1. β-SiC, substitutional W impurity at the Si site (WSi), 3C polytype, charge 0, spin 1, about Td symmetry, nucleus: Si with 4 C at 1.88 to 1.89 Å, 5.35 Å from the atom with the most spin, mean of 12 alike: DD-PBE0 on HSE06 geometries (remark: the isotropic part lacks core polarization) isotropic hyperfine constant a(²⁹Si) -1.28 MHz, ²⁹Si dipolar hyperfine coupling T (A∥ = a_iso + 2T) -0.09 MHz
2. zircon-type HfSiO4, substitutional Ti impurity at the Hf site complexed with a Si monovacancy (TiHf–VSi), charge -1, spin 1/2, about C2v symmetry, nucleus: Si with 4 O at 1.62 to 1.64 Å, 3.36 Å from the atom with the most spin, mean of 2 alike: DD-PBE0 on HSE06 geometries (remark: the isotropic part lacks core polarization) isotropic hyperfine constant a(²⁹Si) 0.16 MHz, ²⁹Si dipolar hyperfine coupling T (A∥ = a_iso + 2T) -0.39 MHz
3. Si, Te–vacancy pair (TeSi–VSi), charge 0, spin 1, about C3v symmetry, nucleus: Si with 3 Si at 2.35 to 2.37 Å, with the most spin, mean of 3 alike: HSE06 hybrid DFT (remark: the ground state is unsure; the isotropic part lacks core polarization) isotropic hyperfine constant a(²⁹Si) -203 MHz, ²⁹Si dipolar hyperfine coupling T (A∥ = a_iso + 2T) -18.4 MHz
4. beta-Si3N4 [P63/m], substitutional Pd impurity at the Si site (PdSi), charge -3, spin 1/2, about C1 symmetry, nucleus: Si with 4 N at 1.65 to 1.77 Å, 3.22 Å from the atom with the most spin: DD-PBE0 on HSE06 geometries (remark: the isotropic part lacks core polarization) isotropic hyperfine constant a(²⁹Si) 7.48 MHz, ²⁹Si dipolar hyperfine coupling T (A∥ = a_iso + 2T) -1.07 MHz